Simulation summary

| crystal | space group | case | functional | remark | b(⁶³Cu) in A∥ = a + 2b [MHz] |
|---|---|---|---|---|---|
| α-quartz SiO2 | P3221 | Cu_{i}-Al_{Si}, charge -1, spin 1/2, about C2 symmetry, nucleus: Cu with 2 O at 2.07 Å and 1 Si at 2.30 Å, part of the defect and with the most spin | DD-PBE0 on HSE06 geometries | transition-metal guests' couplings missed their lab check; this charge is never the stable one; the orbital term is left out, and may be large | 46.6 |
| β-Ga2O3 | C2/m | Cu on Ga's site, charge +1, spin 3/2, on the Ga site with 6 O at a mean 2.00 Å, about Cs symmetry, nucleus: Cu with 6 O at 1.94 to 2.03 Å, part of the defect and with the most spin | DD-PBE0 on HSE06 geometries | transition-metal guests' couplings missed their lab check; the orbital term is left out, and may be large | -9.92 |